DFT results

| Compound | Space group | Method | Result |
|---|---|---|---|
| Sc8Ta | I4/mmm | DFT-r2SCAN | calculated Eg 0.00 eV |
| SrCuAl | C2/m | DFT-r2SCAN | free-carrier plasma energy without interband screening 3.71 eV; minimum Drude plasma frequency over polarization directions 2.69 eV; lowest volume plasmon energy Ep 11.06 eV; −Re(ε)/Im(ε) at a wavelength of 633 nm 0.56; solar energy absorption of an opaque layer 39 %; luminous transmittance T_lum for a 10 nm thin film 37 % |
| WRu2Ir | Amm2 | DFT-r2SCAN | real part of the dielectric function at 633 nm 17; imaginary part of the relative permittivity at 633 nm 41 |
| Cs3ScBi2 | Ibam | r2SCAN+rVV10 shifted to the HSE06 gap | a-axis refractive index at 589 nm 3.84; real part of the refractive index for E ∥ b at 589 nm 3.30; nc(589 nm) 3.42 |
| BaRhZnGa2 | P4/mmm | DFT-r2SCAN | real part of the dielectric function at 633 nm 11; imaginary part of the relative permittivity at 633 nm 18 |
| Sr2Pd3Ge | R-3m | DFT-r2SCAN | spectral reflectance R(λ) at 450 nm 50 %; spectral reflectance R(λ) at 550 nm 55 %; spectral reflectance R(λ) at 633 nm 61 %; spectral reflectance R(λ) at 650 nm 61 % |
| Bi2CuRhO6 | P2_1/c | DFT-r2SCAN | total magnetic moment per atom 0.00 Bohr magnetons per atom |
| Ca2Fe3O8 | P-1 | r2SCAN+U | shear modulus 49.3 GPa; E 131 GPa; Poisson coefficient 0.32; calculated density 4.05 g cm⁻³; inverse volume compressibility 122 GPa; universal anisotropy index A^U 0.76 |